Computed values

Calculations on interstitial N (N$_\text{i}$) in monoclinic Ga$_{2}$O$_{3}$ (total magnetization (μB): 1 for q = +4, 0 for q = +3) with DD-r2SCAN (remark: the same atoms are lower as another defect) yield a mass-weighted displacement ΔQ between the charge states (+4/+3) of 2.87 amu^½ Å and a largest displacement of an atom between the charge states (+4/+3) of 0.21 Å.

Calculations on the reaction AlH(Me-amd)* → Al(Me-amd)* + H* on Al/Sc-terminated Al3Sc(111) (Me-amd: N,N'-dimethylacetamidinate) with RPBE//rev-vdW-DF2 yield an activation barrier from the adsorbed reactant of 0.51 eV.

Calculations on gaseous WFCl2⁻ (quintet, anion of: dichlorofluorotungsten) with PBE0-D3(BJ)//ωB97X-D3(BJ) (remark: a ground state's spin is unsure) yield an electronic energy of the triplet relative to the quintet of 0.25 eV.

With B2GP-PLYP-D3(BJ)//ωB97X-D3(BJ), we obtain for the gas-phase ion-pair formation e⁻ + HfCl2(OiPr) → HfCl(OiPr)⁺ + Cl⁻ + e⁻ (remark: not checked against measurements) a thermochemical threshold energy at 0 K of 8.25 eV.

With r2SCAN ΔSCF on r2SCAN+rVV10 geometries, we obtain for an F atom (in ClF, which has no bond to the surface; bonded to Cl; accepting an H bond from O) of reacted ClF3 (split into ClF2 (on Hf) and F (on Hf)) on monoclinic HfO$_{2}$($\bar{1}$11) hydroxylated to 2.3 bridged and 2.3 terminal OH groups/nm² (adsorption density 0.76 nm⁻²) (remark: not checked against measurements; other products may be lower) an initial-state part of the F 1s shift (relative to F bonded to Cl in gaseous ClF3, the mean over its unlike such atoms) of -1.21 eV.

Calculations on the breaking of the Si-N bond by NH$_{2}$O⁻(aq) in SiN_x modeled as the cluster Si(NHSiH$_{3}$)$_{2}$(OH)-NHSiH$_{3}$ (3 extra explicit H2O, [etchant] = 1 M, associative pathway) with ωB97M-V/C-PCM//B3LYP-D4 (remark: this method missed its lab check) yield a Gibbs energy of the reactant complex relative to the separated reactants (25 °C) of -24.5 kJ/mol, a Gibbs energy of the first transition state relative to the separated reactants (Si-O forms, 25 °C) of 24.6 kJ/mol, a Gibbs energy of the first intermediate relative to the separated reactants (adduct, 25 °C) of 6.6 kJ/mol, a Gibbs energy of the second transition state relative to the separated reactants (H transfer, 25 °C) of 25.2 kJ/mol, a Gibbs energy of the second intermediate relative to the separated reactants (adduct, 25 °C) of 25.8 kJ/mol and a Gibbs energy of the third transition state relative to the separated reactants (Si-N breaks, 25 °C) of 29.8 kJ/mol.

Calculations on [V(H$_{2}$O)$_{6}$]³⁺(aq) + Cl⁻(aq) ⇌ [VCl(H$_{2}$O)$_{5}$]²⁺(aq) + H$_{2}$O with PBE0-D3(BJ)/SMD//B3LYP-D4 with 12 explicit outer waters (remark: the same calculation in ωB97M-V/SMD missed its lab check; the method's mean absolute error on like measurements is 2.2 log units) yield a log10 of the binding constant at 25 °C of -0.9.

Calculations on CH$_{2}$CHCHC adsorbed at the Ru/Si-terminated (110) face of CsCl-type RuSi with rev-vdW-DF2 yield a net Bader charge on the adsorbate of -1.60 e, a work function change on adsorption (one adsorbate per 0.97 nm²) of -0.61 eV and a highest harmonic wavenumber of the adsorbate of 3045 cm-1.

With HSE06-D3(BJ) on r2SCAN+rVV10 geometries, we obtain for a single WS$_{2}$ sheet placed on a single polar sheet of CuBiP$_{2}$S$_{6}$ (2×2/1×1 stack, matching strain applied to the polar layer, its polarization P switched away → toward WS$_{2}$) (remark: not checked against measurements; probably too large, from the D3 term) a change in energy of -3.46 meV/Å².

Calculations on SiH$_{2}$Cl$_{2}$ on the Si-terminated IrSi(011) surface (axes b < a < c) with optB88-vdW//rev-vdW-DF2 (remark: the same calculation in rev-vdW-DF2 missed its lab check; some starts fell apart, so it may be short-lived) yield an adsorption energy (negative if bound) of -0.49 eV and a formation energy (against HCl(g), SiH4(g) and H2(g)) of -2.13 eV.

Calculations on the etch step (*N)2SiF2 + CH3F(g) → (*N)SiF3 + *N(CH3) (CH3F breaking the Si-N back bond; once the site has reacted with 1 HF) on amorphous Si$_{3}$N$_{4}$ with surface concentrations [F] = 4.3 nm⁻² and [NH] = 4.3 nm⁻² (Si center, neighbors before reaction F (1.58 Å), F (1.58 Å), N (1.72 Å) and N (1.74 Å), scission of the 1.72 Å bond, 1.16 nm² cell) with r2SCAN+rVV10 (remark: its edge-sharing tetrahedra may be unusually reactive; one patch of a glass that a learned potential made; one site of one small amorphous model; the surface is metastable, as it has a lower form) yield a zero-point correction to the reaction energy (from the separated reactants to the product) of 0.08 eV.

Calculations on the •Si≡N3 defect near the interface of Si$_{3}$N$_{4}$ on polar-face GaN (5.1 Å into the amorphous Si3N4 from interface 2, the N face, (000-1), of GaN against Si3N4, total charge 0, reaction: Si-H + H′2 → Si-H′ + HH′) with RPBE (remark: one path at one site in one model; a route with other bond changes is lower; not checked against measurements) yield an energy of the transition state relative to the neutral passivated site alone and H2 in the gas of 3.22 eV.

Calculations on a substitutional nitrogen impurity (N_O) in an amorphous oxide of In and Ga in the atomic ratio 1:1 (O site originally coordinated by two Ga at 1.84 and 1.86 Å and one In at 2.08 Å) with HSE06 (relaxed in HSE06) (remark: a learned potential made the glass; not checked against measurements, and a related check on crystals missed; the RPA puts such levels lower in energy; one site in one model) yield a transition level below conduction band (+1/-1) of 0.45 eV.

With DD-PBE0 on HSE06 geometries, we obtain for the Mg–vacancy complex (Mg$_\text{In}$–V$_\text{O}$) in bixbyite In$_{2}$O$_{3}$ (#206) (charge +2, spin 1/2, on the In site with 6 O at a mean 2.19 Å, about C1 symmetry, nucleus: Mg with 5 O at 1.99 to 2.10 Å, part of the defect, 2.03 Å from the atom with the most spin) (remark: the isotropic part lacks core polarization) an isotropic ²⁵Mg hyperfine coupling a of 5.22 MHz and an axial ²⁵Mg hyperfine coupling b (A∥ = a + 2b) of -0.18 MHz.

Calculations on the W–vacancy complex (W$_\text{Co}$–V$_\text{Co}$) in fluorite-type CoSi$_{2}$ (#225) (ground-state configuration along the migration path) with RPBE (remark: not checked against measurements) yield a lowest principal value of the elastic dipole (positive if it expands the crystal) of 3.4 eV, a middle principal value of the elastic dipole (positive if it expands the crystal) of 7.2 eV and a highest principal value of the elastic dipole (positive if it expands the crystal) of 7.9 eV.

Calculations on the Si–Ge bond oxidation reaction between Si(GeH$_{3}$)(OH)$_{2}$-GeH$_{3}$ (cluster representation of SiGe) and the aqueous H$_{2}$O$_{2}$/NH$_{3}$ system (stepwise oxidation mechanism, with 3 additional explicit waters, etchant as a preformed complex at 1 M) with r2SCAN-D4/SMD//B3LYP-D4 (remark: this method missed its lab check; the change with temperature is unreliable; ωB97M-V's barriers for Ge and SiGe are far above those from measured etch rates) yield a log10 of the Eyring rate per bond in s⁻¹ (80 °C, 1 mol/L of preassociated etchant) of 6.4.

Calculations on the initial uptake of tricarbonyl(trimethylenemethane)ruthenium after the inhibitor benzenethiol (100 Pa; a layer with a one-molecule gap in each cell wherever it stays) on pristine Ru(0001) compared to a-SiO$_{2}$ with a surface OH density of 4.1 per nm² (precursor pressure of 10 Pa) with transition-state theory on r2SCAN+rVV10 (no better than guessing on published processes) (remark: this method missed its lab check on sticking probabilities; first steps on ideal surfaces, not a film's selectivity; one patch of a glass that a learned potential made; the limits are for a further step that takes 1 s or no time; the reference surface relaxed to a lower form; the slab has a lower form; this approach missed its lab check on selectivity; uptake on Ru(0001) may be too high) yield a lower limit of log10 of the uptake rate on Ru(0001) over that on SiO2 (250 °C) of 7.3, a lower limit of log10 of the uptake rate on Ru(0001) over that on SiO2 (350 °C) of 7.0, a upper limit of log10 of the uptake rate on Ru(0001) over that on SiO2 (250 °C) of 8.8 and a upper limit of log10 of the uptake rate on Ru(0001) over that on SiO2 (350 °C) of 10.3.

With r2SCAN+rVV10, we obtain for the etch step COF2(g) → COF (on 2 Si) + F (on 1 Si) (COF2 breaking its C-F bond) on adsorbate-free Si(100)-p(2×2), buckled dimers (cell area 1.18 nm²) (remark: not checked against measurements) an activation barrier (from the adsorbed state) of 0.43 eV, a transition-state energy (relative to the separated reactants) of -1.18 eV and a reverse barrier of 1.94 eV.

Calculations on the reaction Zn(C2H5)* + H* → Zn* + C2H6* on Co(0001) with harmonic transition-state theory on optB88-vdW//rev-vdW-DF2 (remark: the same calculation in rev-vdW-DF2 missed its lab check on barriers) yield a log10 of the forward rate constant in s⁻¹ (200 °C, per site at unit coverages) of -3.0, a log10 of the forward rate constant in s⁻¹ (300 °C, per site at unit coverages) of -0.2, a log10 of the forward rate constant in s⁻¹ (400 °C, per site at unit coverages) of 1.8 and a log10 of the backward rate constant in s⁻¹ (300 °C, per site at unit coverages) of -1.4.

Calculations on Mn diffusing by the vacancy mechanism in tetragonal CuAl$_{2}$ (#140) (substituting for Al, as a complex with a vacant Al site) with PBEsol on r2SCAN geometries (remark: not checked against measurements; an upper bound; activation energies built on it missed their lab check) yield a migration barrier (within the (110) plane) of 0.82 eV, a upper bound on the migration barrier (in all three dimensions) of 1.53 eV and a top of the highest hop in which the guest moves (above the lowest guest-vacancy pair) of 0.82 eV.

With harmonic transition-state theory on r2SCAN+rVV10//rev-vdW-DF2, we obtain for SiIN(CH$_{3}$)$_{2}$* → SiN(CH$_{3}$)$_{2}$* + I* on the Si-terminated (10$\bar{1}$1) surface of hexagonal MoSi$_{2}$ (remark: the same calculation in rev-vdW-DF2 missed its lab check on barriers; the saddle has no imaginary mode on a rigid slab) a log10 of the forward rate constant in s⁻¹ (200 °C) of 7.7, a log10 of the forward rate constant in s⁻¹ (300 °C) of 8.6 and a log10 of the forward rate constant in s⁻¹ (400 °C) of 9.3.

Calculations on the reaction CCN* → CN* + C* on Ni/Si-terminated NiSi(111) with harmonic transition-state theory on rev-vdW-DF2 (remark: this method missed its lab check on barriers) yield a log10 of the forward rate constant in s⁻¹ (200 °C) of -8.1, a log10 of the forward rate constant in s⁻¹ (300 °C) of -4.3 and a log10 of the forward rate constant in s⁻¹ (400 °C) of -1.5.

Calculations on H interstitial in 3:1:2 (In:Ga:Zn) amorphous In-Ga-Zn oxide (mean over samples) with DD-PBE0 (remark: a learned potential made the glass; not checked against measurements; some of its traps are shallow in r2SCAN, and may ionise in a larger cell) yield a transition level below conduction band (+1/-1, between each charge's most stable site) of -0.51 eV.

Calculations on the gas-phase EI fragmentation SnF$_{3}$I + e⁻ → [SnF$_{3}$]⁺ + I + 2e⁻ with PBE0-D3(BJ)//ωB97X-D3(BJ) (remark: not checked against measurements) yield a thermochemical threshold energy at 0 K of 12.63 eV.